DFT results

Formula	System	Method	Remark	Result
zinc-blende AsGa	Zn(Ga)-V(As) complex, net spin 1 μB at charge -1 and 0 μB at charge -2	r2SCAN meta-GGA	one charge is never the lowest (negative U); such values missed their lab check	relaxation energy (charge -1, from the geometry of charge -2) 0.34 eV; relaxation energy (charge -2, from the geometry of charge -1) 0.46 eV
α-Al₂O₃	C(O) center, net spin 1 μB at charge -1 and 0 μB at charge -2, in a metastable form at charge -1	r2SCAN meta-GGA	such values missed their lab check	relaxation energy (charge -1, from the geometry of charge -2) 1.36 eV; Huang Rhys factor (charge -1, from the geometry of charge -2) 20; effective phonon energy (charge -1, along the -1/-2 configuration coordinate) 59 meV; relaxation energy (charge -2, from the geometry of charge -1) 1.40 eV; Huang Rhys factor (charge -2, from the geometry of charge -1) 20; effective phonon energy (charge -2, along the -1/-2 configuration coordinate) 60 meV
zinc-blende InP	Pd(In) center, net spin 2 μB at charge -1 and 1 μB at charge -2	HISS	the spin is unsure; such values missed their lab check	relaxation energy (charge -1, from the geometry of charge -2) 0.18 eV; Huang Rhys factor (charge -1, from the geometry of charge -2) 12; effective phonon energy (charge -1, along the -1/-2 configuration coordinate) 13 meV; relaxation energy (charge -2, from the geometry of charge -1) 0.17 eV; Huang Rhys factor (charge -2, from the geometry of charge -1) 12; effective phonon energy (charge -2, along the -1/-2 configuration coordinate) 13 meV
2H-AlN	Ag(Al) center, net spin 3 μB at charge +1 and 2 μB at charge 0	HISS	such values missed their lab check	relaxation energy (charge +1, from the geometry of charge 0) 0.53 eV; Huang Rhys factor (charge +1, from the geometry of charge 0) 8.8; effective phonon energy (charge +1, along the +1/0 configuration coordinate) 48 meV; relaxation energy (charge 0, from the geometry of charge +1) 0.55 eV; Huang Rhys factor (charge 0, from the geometry of charge +1) 8.7; effective phonon energy (charge 0, along the +1/0 configuration coordinate) 51 meV